{"formula": "Mo substituting for W at the (114)[1-10] symmetric tilt grain boundary in C11b WSi2", "case": "substituting for W 0.6 Å from the boundary plane, one solute atom per 0.82 nm²", "xc": "r2SCAN", "remark": "not checked against measurements", "segregation energy from a substitutional site in bulk WSi2 (negative if bound) [eV]": 0.00}
{"formula": "Mn replacing Si at the coincidence heterointerface of the tetragonal polymorph of WSi₂, (110) face, and the Ti-terminated (111) face of TiN", "case": "substitutional at the Si site under greatest compression, 0.71 nm² per solute, 4:9 supercell matching, rotation 0.2°, in-plane strain in TiN of 1.2% and 0.4%", "xc": "r2SCAN", "remark": "not checked against measurements; an idealized interface, with no sites tried inside the TiN", "segregation energy from a substitutional site in bulk WSi2 (negative if bound) [eV]": 0.23}